Simulation summary

| formula | space group | method | remark | top optical phonon [cm⁻¹] |
|---|---|---|---|---|
| SrGeNb2O8 | C2/m, #12 | PET-OMAD-S (machine-learned potential) | without LO-TO splitting | 897 |